BaB<sub>2</sub>SiTe<sub>6</sub> in P1 by DFT (r2SCAN) (remark: doubtful) => directional harmonic mean hole mass ⟨1/m<sub>h</sub>*⟩⁻¹ 0.503 mₑ
Pb<sub>2</sub>AlNbO<sub>6</sub> in Fm-3m by DFT (r2SCAN) => directional harmonic mean hole mass ⟨1/m<sub>h</sub>*⟩⁻¹ 0.454 mₑ, Γ-point frequency of the computational cell's topmost phonon branch 814.6 cm^-1
YRhTe in F-43m by DFT (r2SCAN) => directional harmonic mean hole mass ⟨1/m<sub>h</sub>*⟩⁻¹ 0.155 mₑ
LaAuCdSb<sub>2</sub> in P3m1 by DFT (r2SCAN) (remark: doubtful: the gap is so narrow that the bands may be inverted) => directional harmonic mean hole mass ⟨1/m<sub>h</sub>*⟩⁻¹ 0.059 mₑ
SiGe<sub>3</sub>N<sub>4</sub>O<sub>2</sub> in P1 by DFT (PBEsol) (remark: doubtful) => directional harmonic mean hole mass ⟨1/m<sub>h</sub>*⟩⁻¹ 2.555 mₑ
Al<sub>2</sub>B<sub>4</sub>N<sub>5</sub>As in R3 by DFT (r2SCAN) => directional harmonic mean hole mass ⟨1/m<sub>h</sub>*⟩⁻¹ 1.172 mₑ, G<sub>VRH</sub> 130.2 GPa, Hill Young's modulus E<sub>H</sub> 323.4 GPa, elastic stiffness coefficient c<sub>11</sub> 502.2 GPa, elastic stiffness coefficient c<sub>12</sub> 136.1 GPa
ZnCdHfO<sub>4</sub> in Amm2 by DFT (LDA) (remark: doubtful) => directional harmonic mean hole mass ⟨1/m<sub>h</sub>*⟩⁻¹ 1.694 mₑ
Ag2CdGeCl6 in R3 by WC (remark: doubtful) => directional harmonic mean hole mass ⟨1/m<sub>h</sub>*⟩⁻¹ 1.727 mₑ
CaFI in P4/nmm by DFT (LDA) (remark: doubtful) => directional harmonic mean hole mass ⟨1/m<sub>h</sub>*⟩⁻¹ 0.776 mₑ
BiSb<sub>3</sub>S<sub>4</sub>F<sub>4</sub> in Pm by rVV10 (remark: doubtful) => directional harmonic mean hole mass ⟨1/m<sub>h</sub>*⟩⁻¹ 0.848 mₑ
Ga<sub>4</sub>AlP<sub>3</sub>As<sub>2</sub> in R3m by DFT (PBEsol) => directional harmonic mean hole mass ⟨1/m<sub>h</sub>*⟩⁻¹ 0.173 mₑ, G<sub>VRH</sub> 47.55 GPa, Hill Young's modulus E<sub>H</sub> 118.8 GPa, elastic stiffness coefficient c<sub>11</sub> 151.0 GPa, elastic stiffness coefficient c<sub>12</sub> 47.77 GPa
Mg<sub>2</sub>Zn<sub>3</sub>CdSe<sub>4</sub>Te<sub>2</sub> in Cm by DFT (r2SCAN) => directional harmonic mean hole mass ⟨1/m<sub>h</sub>*⟩⁻¹ 0.422 mₑ, Γ-point frequency of the computational cell's topmost phonon branch 319.5 cm^-1, mixing energy relative to MgZn<sub>2</sub>Se<sub>2</sub>Te and MgCd<sub>2</sub>Se<sub>2</sub>Te in the P3m1 structure 2.733 meV per atom